Computed values

With r2SCAN+rVV10, we obtain for TlI (Cmcm) a computed bandgap of 2.40 eV. In the lab, it shows a band gap of 2.8 eV.
With PBEsol, we obtain for a (010)-oriented surface of orthorhombic PdSn (Pnma) (7.8 Å slab) a density of states N(E) averaged over approximately EF ± 0.4 eV of 0.468 states/eV per atom.
Calculations on a sheet of C (Fmmm) (4 layers) with rVV10 yield a cleavage energy Ecl of 0.46 J m⁻².
With LDA, we obtain for a (110) thin film of YScN2 (slab thickness ca. 10 Å, Miller indices {100} in the underlying cubic lattice, In substitution at the outermost Y positions) a valence band maximum below the vacuum level of 4.64 eV.